The copper-magnesium pair (Cu$_{i}$–Mg$_{Si}$) in alpha-quartz silica [P3$_2$21] (charge +2, spin 3/2, about C1 symmetry, nucleus: Cu with 3 O at 1.85 to 1.94 Å, part of the defect, 3.95 Å from the atom with the most spin) was studied in HSE06 hybrid DFT (remark: transition-metal guests' couplings missed their lab check; the orbital term is left out, and may be large), where its axial ⁶³Cu hyperfine coupling b (A∥ = a + 2b) equals -93.3 MHz.